Simulation summary

Q: What does DFT (r2SCAN) give for SnZnAgZr [Pmmm]?
A: The states at the Fermi level is 0.33 per eV per atom.

Q: What does r²SCAN+rVV10 give for PaLiCsSe3 [Cmcm]?
A: The quadrupole coupling size (Li) is 0.047 MHz and the highest NQR line (Li) is 0.027 MHz.

Task: estimate the DFT (r2SCAN) result for Sc6Se5S [C2/m].
Answer: states at the Fermi level 0.12 per eV per atom

Task: estimate the DFT (r2SCAN) result for Mn2CoInC [P4/mmm].
Answer: unscreened plasma energy of free electrons 3.67 eV, least unscreened plasma energy over polarisations 3.40 eV, lowest plasmon 15.05 eV, sunlight absorbed by an opaque piece 49 %, daylight through a 10 nm film 38 % and width of hyperbolic range 0.00 eV

Q: What does DFT (r2SCAN) give for Mg2BaCs3H9 [P-3m1]?
A: The electron effective mass is 0.54 m_e.

Task: estimate the DFT (r2SCAN) result for AuAg3Mg [Cmcm].
Answer: interband ε2 (0.5 eV) 136, interband ε2 (0.75 eV) 58, interband ε2 (1 eV) 26, interband ε2 (1.25 eV) 13, interband ε2 (1.5 eV) 7.4 and interband ε2 (2 eV) 3.1

Task: estimate the DFT (r2SCAN) result for LaYNi2Si4 [Amm2].
Answer: field gradient Vzz (La) 5.70 ×10²¹ V/m², field gradient's asymmetry (La) 0.59, quadrupole coupling size (La) 28.4 MHz, highest NQR line (La) 5.85 MHz, field gradient Vzz (Y) 2.21 ×10²¹ V/m² and field gradient's asymmetry (Y) 0.60

Q: What does r²SCAN+rVV10 give for La5CTe4 [I4]?
A: The nearest neighbours (La–C) is 2.58 Å and the nearest neighbours (La–Te) is 3.18 Å.

Q: What does DFT (r2SCAN) give for Y6Ga2O [P21/c]?
A: The mean Bader charge (Y) is 1.15 e, the mean Bader charge (Ga) is -2.67 e and the mean Bader charge (O) is -1.57 e.

Q: What does DFT (r2SCAN) give for RhMg2B6 [Pbam] (remark: metallic, and in good metals electrons carry most of the heat)?
A: The bulk over shear modulus is 1.35, the longitudinal sound speed is 9.46 km/s, the transverse sound speed is 5.77 km/s, the mean sound speed is 6.38 km/s, the Debye temperature is 902 K and the minimum lattice thermal conductivity is 2.6 W/(m K).

Task: estimate the DFT (r2SCAN) result for Ti4GeSb2 [I4/mcm].
Answer: sizes of spin moments (with spin-orbit coupling, Ti) 0.37 μB

Q: What does DFT (r2SCAN) give for Sn3Pd2NiLa3 [P-62m]?
A: The theoretical band gap is 0.00 eV.

Q: What does DFT (r2SCAN) give for NbAl3Sr3Si2O14 [P321]?
A: The electron mass (along c) is 2.0 m_e.

Task: estimate the DFT (r2SCAN) result for Ga7Ni2La3 [R-3m].
Answer: mean interband ε2 from 800 to 2500 nm 35

Q: What does DFT (r2SCAN) give for HfPd7 [I4/mmm]?
A: The formation energy is -0.49 eV/atom.

Q: What does DFT (r2SCAN) give for ZnAgBaF6 [C2]?
A: The mean Bader charge (Ag) is 1.25 e, the mean Bader charge (Ba) is 1.76 e, the mean Bader charge (Zn) is 1.51 e and the mean Bader charge (F) is -0.76 e.